DFT results

r2SCAN gives ordered Sn₀.₂₅Ge₀.₂₅Si₀.₅O₂ (P1, no. 1) (remark: doubtful) a directionally averaged hole effective mass (harmonic mean) of 5.744 m_0. LDA gives a two-dimensional structure of PdPtS₂Se₂ (Pc, no. 7) (1-layer slab) a directionally averaged hole effective mass (harmonic mean) of 0.893 m_0. PBE predicts that Ba3MgZn2B3O9F3 (R3) has a directionally averaged hole effective mass (harmonic mean) of 2.155 m_0 and an enthalpy of mixing ΔH_mix from the P6̄ end members BaZnBO₃F and BaMgBO₃F of -1.643 meV/atom. PBEsol predicts that ordered Hf₀.₅Zr₀.₅SiC₂ (Cm, no. 8) has a directionally averaged hole effective mass (harmonic mean) of 2.039 m_0 and an enthalpy of mixing ΔH_mix from the Cm end members HfSiC₂ and ZrSiC₂ of -1.342 meV/atom. r2SCAN predicts that Cs4Bi2AsCl3 (Cm) (remark: doubtful: the gap is so narrow that the bands may be inverted) has a directionally averaged hole effective mass (harmonic mean) of 4.284 m_0. GFN1-xTB (tight binding) predicts that ordered Sn₀.₂Si₀.₈C (Cm, no. 8) (remark: doubtful) has a directionally averaged hole effective mass (harmonic mean) of 0.921 m_0. rev-vdW-DF2 predicts that a sheet of BN (P-6m2) (2 layers) has a directionally averaged hole effective mass (harmonic mean) of 1.310 m_0. revTPSS gives Al₂AsInSb₂ (Cm, no. 8) (remark: doubtful) a directionally averaged hole effective mass (harmonic mean) of 0.151 m_0.